Calculated properties

formula  theory  remark  thermochemical threshold energy at 0 K [eV]
the gas-phase dissociative electron attachment e⁻ + MoCp2Cl → MoCpCl⁻ + Cp  B2GP-PLYP-D3(BJ)//ωB97X-D3(BJ)  not checked against measurements  2.85